Calculated properties

formula  symmetry  system  method  remark  surface energy per unit area [J/m^2]
Bi2CdSe4 (310)  Fd-3m, No. 227  -  r²SCAN  -  0.32
CaTi(BO3)2 (10-14)  R-3, No. 148  -  r²SCAN  -  0.81
Cs2TlAsTe3  P213  (110) surface  r²SCAN+rVV10  -  0.27
nitrogen oxide trifluoride (100)  Pa-3, No. 205  -  r²SCAN+rVV10  -  0.10
KBe4AlAsP3  Imm2  (015) surface  r²SCAN+rVV10  may be polar  0.75
MgGa2GeSb4 (100)  I-4, No. 82  -  r²SCAN  -  0.51
Lu3SiSe2 (130)  Immm, No. 71  -  r²SCAN  -  0.75
Hg2Ga4GeSiP8  P-42m  (102) surface  r²SCAN  -  0.79
α-mercurous molybdate (20-1)  -  -  r²SCAN  -  0.30
Ca8Pd7Ag  Pm-3m  (211) surface  PBEsol  -  0.84
LuZr2NbO8 (51-2)  C2, No. 5  -  r²SCAN  -  1.27
La2ZrS5 (011)  Pnma, No. 62  -  r²SCAN+rVV10  -  0.78